Calculated properties

| compound | space group | case | method | remark | result |
|---|---|---|---|---|---|
| Sn2GeSi | R3m | Sb substituting for Sn (next to 1 Ge and 3 Si), 6.25% Sb | DFT (r2SCAN) | - | density of states N(E) averaged over approximately E_F ± 0.4 eV 0.178 states/eV per atom |
| Sr-Ca-Mg compound SrCa3Mg8 | P3m1 | Y_Ca center (next to 1 Ca, 12 Mg and 3 Sr), 1 in 9 | vdW-DF | - | density of states N(E) averaged over approximately E_F ± 0.4 eV 0.721 states/eV per atom |
| hexagonal-diamond germanium | P63/mmc | (0001)-oriented surface, 16.8 Å film, hydrogen-capped | PET-OMAD-S (machine-learned potential) | - | surface formation energy with respect to the bulk and H2 molecules 0.270 J/m² |
| indium gallium antimonide In3GaSb4 | P-43m | - | DFT-PBEsol | doubtful | S-wave velocity of the polycrystalline material 1.612 km s⁻¹; Debye temperature Θ_D from the average sound velocity 168.1 K |
| Fe3Co10Ni | P3m1 | Cr substituting for Fe (site 2 of 3), 16.7% Cr | DFT (r2SCAN) | doubtful | density of states N(E) averaged over approximately E_F ± 0.4 eV 0.839 states/eV per atom; spin polarization P close to the Fermi level -60.78 %; cell spin magnetic moment 47.54 μ_B; largest on-site spin moment 2.732 μ_B |
| CuPt-ordered Ga2AsSb | R3m | - | MACE-MPA-0 (machine-learned potential) | - | average volume per atom 26.8 A^3/atom |
| gallium aluminum arsenide GaAl2As3 | Imm2 | (100)-oriented surface, 6.0 Å film | hybrid DFT (HSE06) | - | IP 5.69 eV |
| tungsten diarsenide | C2/m | (100)-oriented surface, 8.0 Å film | DFT-PBEsol | - | density of states N(E) averaged over approximately E_F ± 0.2 eV 0.680 states/eV per atom |
| L12 Ag3Au | Pm-3m | - | DFT-PBEsol | - | crystal density 12.95 g/cm³; mean distance to the closest neighbouring atom 2.868 angstrom; unit cell dimension a 4.056 angstrom; Ag–neighbour distance averaged over the 12 closest atoms 2.868 angstrom; Au–neighbour distance averaged over the 12 closest atoms 2.868 angstrom |
| SnGe4STe4 | Cm | - | DFT-PBE | - | directionally averaged hole effective mass (harmonic mean) 0.156 m_e |
| cadmium mercury telluride CdHgTe2 | R3m | - | DFT-PBEsol | - | calculated energy gap between occupied and unoccupied states 0.000 eV |
| rock-salt scandium(III) nitride | Fm-3m | O_i^0 center, 32-atom cell | DFT-PBE | doubtful: the average over energy may be far from the value at the Fermi level itself, and can even change the other way | density of states N(E) averaged over approximately E_F ± 0.4 eV 0.019 states/eV per atom |
| Mg3STe2 | P3m1 | (11-20)-oriented surface, 4.4 Å film | HSE06@PBE | - | IP 6.27 eV |
| ZrSn4S10 | P-3m1 | neutral S vacancy (site 3 of 5), 45-atom cell | PBE+D3(BJ) | - | mean outward displacement of first-shell atoms from the defect site 0.051 angstrom; maximum atomic displacement in the host lattice 0.662 angstrom |
| tungsten molybdenum selenide WMo3Se8 | Pmm2 | Ta_Mo center (site 1 of 3), 1 in 6 | rev-vdW-DF2 | - | unit cell dimension a 3.329 angstrom; lattice parameter b 12.88 angstrom; cell parameter along the c axis 5.766 angstrom; mean dopant–neighbour distance over the 6 closest atoms 2.569 angstrom; relative change in volume per atom 0.354 % |
| Al3In2P4As | Imm2 | - | DFT-PBEsol | - | calculated min. direct gap 1.383 eV |